SnS-type PbSnSSe monolayer with Sn and S on top and Pb and Se on the bottom, relaxed from a polar start | DFT (LDA) (remark: not checked against measurements) | effective charge of a metal atom over its polar displacement: 4.7 e